Simulation summary

r2SCAN gives a Ga atom (bonded to 4 O; 2.90 Å from the defect) at interstitial H (charge +1; as a hydroxyl; nearest metals Zn at 2.4 Å, Zn at 2.5 Å, Zn at 2.6 Å, Ga at 2.9 Å and Zn at 3.2 Å) in amorphous oxide with a metal composition of In:Ga:Zn = 2:1:3 (remark: not checked against measurements; a learned potential made the glass; includes a lasting rearrangement of the glass; without the cell's charged background, about 0.2 eV higher per unit of positive charge; with the core hole its sign may differ) an initial-state chemical shift of the Ga 1s binding energy from its mean in the defect-free film of -0.10 eV and an initial-state chemical shift of the Ga 1s XPS binding energy from the same atom's defect-free value of 0.10 eV.

r2SCAN predicts that a Ga atom (bonded to 5 O; 2.48 Å from the defect) at interstitial H (charge +1; as a hydroxyl; nearest metals Ga at 2.5 Å, In at 2.6 Å, In at 2.9 Å, In at 3.0 Å and In at 3.1 Å) in amorphous In-Ga oxide (In:Ga = 3:1) (remark: not checked against measurements; a learned potential made the glass; without the cell's charged background, about 0.2 eV higher per unit of positive charge; with the core hole its sign may differ) has an initial-state chemical shift of the Ga 1s binding energy from its mean in the defect-free film of 0.60 eV and an initial-state chemical shift of the Ga 1s XPS binding energy from the same atom's defect-free value of 0.34 eV.

r2SCAN predicts that a Ga atom (bonded to 5 O; 3.97 Å from the defect) at interstitial H (charge -1; as a hydroxyl; nearest metals Ga at 2.6 Å, In at 2.7 Å, Ga at 2.8 Å, Ga at 2.9 Å and Ga at 3.2 Å) in In-Ga-O in the amorphous phase (In:Ga at. ratio 1:5) (remark: not checked against measurements; a learned potential made the glass; metals trap two of the electrons, and in HSE06 such forms are almost never as stable as charge +1; includes a lasting rearrangement of the glass; without the cell's charged background, about 0.2 eV higher per unit of positive charge; with the core hole its sign may differ) has an initial-state chemical shift of the Ga 1s binding energy from its mean in the defect-free film of -0.28 eV and an initial-state chemical shift of the Ga 1s XPS binding energy from the same atom's defect-free value of 0.15 eV.

r2SCAN predicts that a Ga atom (bonded to 5 O; 3.28 Å from the defect) at an O vacancy with one H 2.9 Å away (charge -1; as H on metal; the missing O was bonded to 3 Ga; the metals nearest to the vacant site are Ga at 1.5 Å, Ga at 1.6 Å, Ga at 2.1 Å, Ga at 3.1 Å and Ga at 3.5 Å) in Ga-Zn-O in the amorphous phase (Ga:Zn at. ratio 5:1) (remark: not checked against measurements; a learned potential made the glass; metals trap two of the electrons; without the cell's charged background, about 0.2 eV higher per unit of positive charge; with the core hole its sign may differ) has an initial-state chemical shift of the Ga 1s binding energy from its mean in the defect-free film of -0.08 eV and an initial-state chemical shift of the Ga 1s XPS binding energy from the same atom's defect-free value of -0.03 eV.

r2SCAN predicts that a Ga atom (bonded to 5 O; to 4 O without the defect; 3.91 Å from the defect) at interstitial H (charge -1; as a hydroxyl; nearest metals Ga at 2.4 Å, Zn at 2.5 Å, Ga at 2.7 Å, Zn at 2.8 Å and Ga at 2.9 Å) in amorphous Ga-Zn oxide (Ga:Zn = 2:1) (remark: not checked against measurements; a learned potential made the glass; metals trap two of the electrons; includes a lasting rearrangement of the glass; without the cell's charged background, about 0.2 eV higher per unit of positive charge; with the core hole its sign may differ) has an initial-state chemical shift of the Ga 1s binding energy from its mean in the defect-free film of -0.05 eV and an initial-state chemical shift of the Ga 1s XPS binding energy from the same atom's defect-free value of -0.01 eV.

r2SCAN predicts that a Ga atom (bonded to 4 O; 3.31 Å from the defect) at an O vacancy (charge 0; the missing O was bonded to 1 Ga and 3 Zn; nearest metals Zn at 1.6 Å, Zn at 1.6 Å, Zn at 1.9 Å, Ga at 2.2 Å and Ga at 3.2 Å) in Ga-Zn-O in the amorphous phase (Ga:Zn at. ratio 1:1) (remark: not checked against measurements; a learned potential made the glass; with the core hole its sign may differ) has an initial-state chemical shift of the Ga 1s binding energy from its mean in the defect-free film of -0.37 eV and an initial-state chemical shift of the Ga 1s XPS binding energy from the same atom's defect-free value of -0.08 eV.

r2SCAN gives a Ga atom (bonded to 4 O; 3.10 Å from the defect) at an O vacancy with one H 2.5 Å away (charge -1; as H on metal; the missing O was bonded to 1 In and 2 Zn; the metals nearest to the vacant site are Zn at 1.2 Å, In at 1.9 Å, Zn at 2.8 Å, Ga at 3.1 Å and Ga at 3.4 Å) in amorphous InGaZnO4 with a low mass density of 5.24 g cm⁻³ (remark: not checked against measurements; a learned potential made the glass; metals trap two of the electrons, and in HSE06 such forms are almost never as stable as charge +1; without the cell's charged background, about 0.2 eV higher per unit of positive charge; with the core hole its sign may differ) an initial-state chemical shift of the Ga 1s binding energy from its mean in the defect-free film of 0.17 eV and an initial-state chemical shift of the Ga 1s XPS binding energy from the same atom's defect-free value of 0.07 eV.

r2SCAN predicts that a Ga atom (bonded to 4 O; 2.99 Å from the defect) at interstitial H (charge -1; as H on metal; nearest metals Ga at 1.7 Å, In at 1.9 Å, Ga at 2.9 Å, Ga at 3.0 Å and In at 3.5 Å) in In-Ga-O in the amorphous phase (In:Ga at. ratio 1:1) (remark: not checked against measurements; a learned potential made the glass; usually not the lowest form at this charge; without the cell's charged background, about 0.2 eV higher per unit of positive charge; with the core hole its sign may differ) has an initial-state chemical shift of the Ga 1s binding energy from its mean in the defect-free film of -0.44 eV and an initial-state chemical shift of the Ga 1s XPS binding energy from the same atom's defect-free value of -0.04 eV.

r2SCAN gives a Ga atom (bonded to 4 O; 2.33 Å from the defect) at an O vacancy holding two H (charge +2; as one H on metal and a hydroxyl; the missing O was bonded to 1 In and 2 Ga; nearest metals Ga at 1.9 Å, In at 1.9 Å, Ga at 3.1 Å, Ga at 3.2 Å and Ga at 3.6 Å) in amorphous oxide with a metal composition of In:Ga:Zn = 2:3:1 (remark: not checked against measurements; a learned potential made the glass; includes a lasting rearrangement of the glass; without the cell's charged background, about 0.2 eV higher per unit of positive charge; with the core hole its sign may differ) an initial-state chemical shift of the Ga 1s binding energy from its mean in the defect-free film of -0.31 eV and an initial-state chemical shift of the Ga 1s XPS binding energy from the same atom's defect-free value of 0.08 eV.

r2SCAN gives a Ga atom (bonded to 4 O; to 5 O without the defect; 2.40 Å from the defect) at an O vacancy (charge 0; the missing O was bonded to 1 In and 2 Ga; nearest metals Ga at 1.7 Å, In at 1.8 Å, Ga at 2.4 Å, Ga at 3.4 Å and Ga at 3.4 Å) in In-Ga-O in the amorphous phase (In:Ga at. ratio 1:2) (remark: not checked against measurements; a learned potential made the glass; it may ionize in a larger cell; with the core hole its sign may differ) an initial-state chemical shift of the Ga 1s binding energy from its mean in the defect-free film of 0.65 eV and an initial-state chemical shift of the Ga 1s XPS binding energy from the same atom's defect-free value of 0.38 eV.

r2SCAN gives a Ga atom (neighbours O at 1.84, 1.84 and 1.86 Å; H at 1.58 Å; nearest metal Zn at 2.84 Å; 1.58 Å from the defect) at an O vacancy holding two H (charge 0; as two H on metals; the missing O was bonded to 1 Ga and 3 Zn; nearest metals Zn at 1.6 Å, Ga at 2.0 Å, Zn at 2.2 Å, Zn at 2.3 Å and Ga at 3.3 Å) in Ga-Zn-O in the amorphous phase (Ga:Zn at. ratio 1:5) (remark: not checked against measurements; a learned potential made the glass; with the core hole its sign may differ) an initial-state chemical shift of the Ga 1s binding energy from its mean in the defect-free film of 0.31 eV and an initial-state chemical shift of the Ga 1s XPS binding energy from the same atom's defect-free value of 0.08 eV.

r2SCAN gives a Ga atom (bonded to 4 O; 3.85 Å from the defect) at an O vacancy holding one H (charge +1; as H on metal; the missing O was bonded to 4 In; nearest metals In at 2.0 Å, In at 2.0 Å, In at 2.3 Å, In at 3.6 Å and In at 3.6 Å) in amorphous oxide with a metal composition of In:Ga:Zn = 5:1:3 (remark: not checked against measurements; a learned potential made the glass; without the cell's charged background, about 0.2 eV higher per unit of positive charge; with the core hole its sign may differ) an initial-state chemical shift of the Ga 1s binding energy from its mean in the defect-free film of 0.13 eV and an initial-state chemical shift of the Ga 1s XPS binding energy from the same atom's defect-free value of -0.02 eV.

r2SCAN gives a Ga atom (bonded to 5 O; 3.51 Å from the defect) at an O vacancy (charge +2; the missing O was bonded to 2 Ga and 1 Zn; nearest metals Ga at 1.8 Å, Zn at 1.9 Å, Ga at 2.7 Å, Ga at 2.7 Å and Ga at 3.4 Å) in amorphous oxide with a metal composition of In:Ga:Zn = 2:1:1 (remark: not checked against measurements; a learned potential made the glass; without the cell's charged background, about 0.2 eV higher per unit of positive charge; with the core hole its sign may differ) an initial-state chemical shift of the Ga 1s binding energy from its mean in the defect-free film of 0.11 eV and an initial-state chemical shift of the Ga 1s XPS binding energy from the same atom's defect-free value of -0.03 eV.

r2SCAN gives a Ga atom (bonded to 4 O; 3.34 Å from the defect) at an O vacancy (charge +2; the missing O was bonded to 2 In and 1 Ga; nearest metals In at 2.2 Å, Ga at 2.8 Å, In at 3.0 Å, Zn at 3.2 Å and Ga at 3.3 Å) in amorphous oxide with a metal composition of In:Ga:Zn = 1:3:2 (remark: not checked against measurements; a learned potential made the glass; without the cell's charged background, about 0.2 eV higher per unit of positive charge; with the core hole its sign may differ) an initial-state chemical shift of the Ga 1s binding energy from its mean in the defect-free film of 0.03 eV and an initial-state chemical shift of the Ga 1s XPS binding energy from the same atom's defect-free value of 0.09 eV.

r2SCAN predicts that a Ga atom (bonded to 5 O; 4.00 Å from the defect) at interstitial H (charge +1; as a hydroxyl; nearest metals Ga at 2.4 Å, Ga at 2.5 Å, Ga at 2.7 Å, Ga at 3.0 Å and Ga at 3.5 Å) in amorphous Ga2O3 (remark: not checked against measurements; a learned potential made the glass; includes a lasting rearrangement of the glass; without the cell's charged background, about 0.2 eV higher per unit of positive charge; with the core hole its sign may differ) has an initial-state chemical shift of the Ga 1s binding energy from its mean in the defect-free film of -0.30 eV and an initial-state chemical shift of the Ga 1s XPS binding energy from the same atom's defect-free value of 0.06 eV.

r2SCAN predicts that a Ga atom (bonded to 4 O; to 5 O without the defect; 2.29 Å from the defect) at an O vacancy with one H 3.8 Å away (charge -1; as H on metal; the missing O was bonded to 2 Ga and 1 Zn; the metals nearest to the vacant site are Zn at 1.7 Å, Ga at 1.8 Å, Zn at 2.1 Å, Zn at 2.4 Å and Zn at 2.8 Å) in amorphous Ga-Zn oxide (Ga:Zn = 1:2) (remark: not checked against measurements; a learned potential made the glass; metals trap two of the electrons, and in HSE06 such forms are almost never as stable as charge +1; without the cell's charged background, about 0.2 eV higher per unit of positive charge; with the core hole its sign may differ) has an initial-state chemical shift of the Ga 1s binding energy from its mean in the defect-free film of 0.04 eV and an initial-state chemical shift of the Ga 1s XPS binding energy from the same atom's defect-free value of -0.07 eV.

r2SCAN predicts that a Ga atom (bonded to 4 O; to 5 O without the defect; 3.89 Å from the defect) at an O vacancy with one H 2.7 Å away (charge -1; as H on metal; the missing O was bonded to 2 In and 1 Ga; the metals nearest to the vacant site are In at 1.5 Å, Ga at 1.7 Å, In at 2.9 Å, Zn at 3.2 Å and In at 3.3 Å) in amorphous oxide with a metal composition of In:Ga:Zn = 3:1:1 (remark: not checked against measurements; a learned potential made the glass; metals trap two of the electrons, and in HSE06 such forms are almost never as stable as charge +1; includes a lasting rearrangement of the glass; without the cell's charged background, about 0.2 eV higher per unit of positive charge; with the core hole its sign may differ) has an initial-state chemical shift of the Ga 1s binding energy from its mean in the defect-free film of 0.51 eV and an initial-state chemical shift of the Ga 1s XPS binding energy from the same atom's defect-free value of 0.48 eV.

r2SCAN predicts that a Ga atom (with a share of the trapped electrons; neighbours O at 1.92, 1.95 and 2.04 Å; nearest metal In at 2.70 Å; 4.02 Å from the defect) at interstitial H (charge -1; as a hydroxyl; nearest metals Ga at 2.3 Å, In at 2.3 Å, In at 2.6 Å, In at 2.9 Å and Ga at 2.9 Å) in amorphous oxide with a metal composition of In:Ga:Zn = 3:2:1 (remark: not checked against measurements; a learned potential made the glass; it may ionize in a larger cell; metals trap two of the electrons, and in HSE06 such forms are almost never as stable as charge +1; without the cell's charged background, about 0.2 eV higher per unit of positive charge; with the core hole its sign may differ) has an initial-state chemical shift of the Ga 1s binding energy from its mean in the defect-free film of 0.03 eV and an initial-state chemical shift of the Ga 1s XPS binding energy from the same atom's defect-free value of -0.30 eV.

r2SCAN gives a Ga atom (bonded to 4 O; 3.55 Å from the defect) at an O vacancy (charge +2; the missing O was bonded to 2 In and 1 Zn; nearest metals In at 2.2 Å, In at 2.3 Å, Zn at 2.5 Å, Zn at 2.9 Å and Ga at 3.5 Å) in amorphous In-Ga-Zn oxide (In:Ga:Zn = 2:1:2) (remark: not checked against measurements; a learned potential made the glass; without the cell's charged background, about 0.2 eV higher per unit of positive charge; with the core hole its sign may differ) an initial-state chemical shift of the Ga 1s binding energy from its mean in the defect-free film of 0.33 eV and an initial-state chemical shift of the Ga 1s XPS binding energy from the same atom's defect-free value of 0.16 eV.

r2SCAN gives a Ga atom (bonded to 4 O; 3.98 Å from the defect) at an O vacancy (charge +2; the missing O was bonded to 2 Ga and 2 Zn; nearest metals Zn at 2.1 Å, Ga at 2.5 Å, Zn at 2.5 Å, Ga at 3.3 Å and Ga at 3.3 Å) in amorphous oxide with a metal composition of In:Ga:Zn = 1:3:6 (remark: not checked against measurements; a learned potential made the glass; includes a lasting rearrangement of the glass; without the cell's charged background, about 0.2 eV higher per unit of positive charge; with the core hole its sign may differ) an initial-state chemical shift of the Ga 1s binding energy from its mean in the defect-free film of -0.42 eV and an initial-state chemical shift of the Ga 1s XPS binding energy from the same atom's defect-free value of -0.03 eV.

r2SCAN gives a Ga atom (bonded to 4 O; 3.92 Å from the defect) at an O vacancy with one H 3.7 Å away (charge -1; as H on metal; the missing O was bonded to 2 Ga and 1 Zn; the metals nearest to the vacant site are Zn at 1.4 Å, In at 1.9 Å, Zn at 2.3 Å, Ga at 3.0 Å and Zn at 3.3 Å) in amorphous oxide with a metal composition of In:Ga:Zn = 1:1:2 (remark: not checked against measurements; a learned potential made the glass; metals trap two of the electrons, and in HSE06 such forms are almost never as stable as charge +1; without the cell's charged background, about 0.2 eV higher per unit of positive charge; with the core hole its sign may differ) an initial-state chemical shift of the Ga 1s binding energy from its mean in the defect-free film of 0.15 eV and an initial-state chemical shift of the Ga 1s XPS binding energy from the same atom's defect-free value of 0.01 eV.